DFT results

ordered Sn0.5Si0.25Ge0.25O2 (space group Immm, #71)
functional: HSE06
remark: doubtful: it includes the strain energy of another functional's geometry
mixing energy relative to SnGeO4 and SnSiO4 in the Cmmm structure: 3.230 meV atom⁻¹